Simulation summary

At the TASK level, CdClI (space group P21/m) (+1.2% uniaxial strain along [001]) shows a CBM effective mass of 0.88 m0.

According to PET-OMat-S (machine-learned potential), Ag2Cu3Ni4 (space group Imm2) has a ΔEf of 0.1 eV/atom.

According to r²SCAN, RbYCl2Br2 (space group R3m) (remark: doubtful) has a CBM effective mass of 2.69 m0.

At the HSE06 level, NpNa4O5 (space group I4/m) shows a largest single-site spin moment (m_max) of 0.994 Bohr magnetons.

At the PBEsol level, Pt6Hf2C (space group Fm-3m) (lattice parameters set to Hf2Rh6C values) shows a mean density of states in a window of roughly ±0.2 eV centred on EF of 0.708 states/eV per atom, an elastic stiffness c11 of 485.7 GPa and an elastic stiffness c12 of 334.9 GPa.

At the HSE12 level, Fe2Si (space group P-3m1) (under uniaxial strain of -0.8% in the [0001] direction) shows a calculated electronic band gap of 0.0 eV.

According to rMS-RPBEl, BiBa2AsO6 (space group R-3) (lattice parameters set to Ba2BiSbO6 values) (remark: doubtful) has a hole eff. mass (directional harmonic avg.) of 0.863 m0.

At the HSE06 level, NaSbSeTe (space group R3m) shows a V/N of 29 Å³/atom.

According to HSEsol, ZnRu4Ni2Hf (space group Amm2) (under biaxial strain of -0.75% in the (001) plane) has a mean density of states in a window of roughly ±0.2 eV centred on EF of 0.622 states/eV per atom, an energy relative to the unstrained structure of 1.482 meV/atom and an avg. in-plane stress (+ = tension) of -2.521 GPa.

According to r²SCAN, C7H5N3S6 (space group P-1) (remark: doubtful: it includes the strain energy of another functional's geometry) has a ΔEf of 0.2 eV/atom.

At the SevenNet-l3i5 (machine-learned potential) level, Cu3MnTe2Se2 (space group Cmm2) shows a B0 of 28 GPa.

At the r²SCAN level, BiTi2 (space group I4/mmm) (8 GPa) shows a V/N of 19 Å³/atom.

According to r²SCAN, Ag3La3Si2Ge (space group P-62m) (lattice parameters set to Gd3Ag3Si2Ge values) has an elastic stiffness c33 of 189.2 GPa, an elastic stiffness c44 of 75.57 GPa, a ν_VRH of 0.325, a polycrystalline longitudinal sound velocity of 4.820 km/s, a vt (polycrystal) of 2.456 km/s and a Debye temperature from elastic wave velocities of 298.4 K.

At the HSE06 level, C6H12O6Re2S2 (space group P-1) shows a calculated lowest direct bandgap of 3.289 eV.

At the HSE06 level, VInBaF6 (space group P3m1) (collinear up-up-down state) shows a calculated electronic band gap of 3.2 eV.

At the PBEsol level, FeMg6Ge2 (space group P-62m) (-3% biaxial strain in the (11-20) plane) shows a V/N of 17 Å³/atom.

According to OFR2, Ru2RhNi2Ga5 (space group R-3m) has a mean density of states in a window of roughly ±0.2 eV centred on EF of 0.412 states/eV per atom.

According to PET-OMat-S (machine-learned potential), Cd2Pd2Ba3 (space group Immm) has a lowest ω_opt(Γ) (< 0 if imaginary) of 37.39 cm^-1.

At the HSE06 level, Pt5Ag3 (space group Amm2) (+1% biaxial strain in the (001) plane) shows a mean density of states in a window of roughly ±0.2 eV centred on EF of 0.579 states/eV per atom.

According to LDA, VLiSe2 (space group R3m) (under biaxial strain of +1.5% in the (0001) plane) has a V/N of 16 Å³/atom.

According to HSE06+D3, Bi3SbSe2Te4 (space group Pm) (under biaxial strain of +1% in the (010) plane) has a longest center-to-vertex distance in the Se coordination polyhedron of 3.135 Å.

At the PET-OMat-S (machine-learned potential) level, NiPt2Co3Pd2 (space group I-4m2) (under biaxial strain of +0.75% in the (100) plane) shows a V/N of 13 Å³/atom.

At the MACE-MPA-0 (machine-learned potential) level, Ca2LiIn3Al4 (space group P-4m2) shows an elastic stiffness c44 of 8.30 GPa, a ν_VRH of 0.353, a polycrystalline longitudinal sound velocity of 3.994 km/s, a vt (polycrystal) of 1.902 km/s and a Debye temperature from elastic wave velocities of 222.0 K.

At the HSE06 level, Sn2AuCo9 (space group P-3m1) shows a net magnetic moment μ of 1.3 μB per atom.

At the optPBE-vdW level, Mn4Ir3PtSn4 (space group P-43m) (spins parallel) shows a V/N of 20 Å³/atom.

At the r2SCAN+SOC level, AuAgNa2Te2 (space group Ama2) (remark: doubtful: it includes the strain energy of another functional's geometry) shows a ΔEf of -0.6 eV/atom.

According to HSE06, In4NaI5 (space group R-3m) has a calculated lowest direct bandgap of 2.066 eV.

According to r²SCAN, triple perovskite Ta2CoBa3O9 has a mean density of states in a window of roughly ±0.4 eV centred on EF of 0.244 states/eV per atom, a spin polarization near EF of -100 % and a largest single-site spin moment (m_max) of 2.688 Bohr magnetons.

At the rev-vdW-DF2 level, Sn2SBr2 (space group R-3m) shows an elastic stiffness c13 of 14.98 GPa, an elastic stiffness c33 of 28.58 GPa, an elastic stiffness c44 of 10.66 GPa and a ν_VRH of 0.284.

According to r²SCAN, CoPbF4 (space group C2/m) has a Debye temperature from elastic wave velocities of 237.9 K.

At the LDA level, NiPd5Ge4 (space group Pm) (under uniaxial strain of -0.75% in the [100] direction) shows a mean density of states in a window of roughly ±0.2 eV centred on EF of 0.202 states/eV per atom.

According to AM05, NbHf2Ge2 (space group P4/mbm) has a calculated electronic band gap of 0.0 eV.